First-principles data

formula & symmetry & functional & result \\
\hline
Fe3CoB4 & Cm & PBEsol & average distance between Co and its 7 nearest neighbours 2.100 Å \\
CoNi3B4 & Cm & r2SCAN & average distance between Co and its 7 nearest neighbours 2.121 Å; average distance between Ni and its 7 nearest neighbours 2.137 Å \\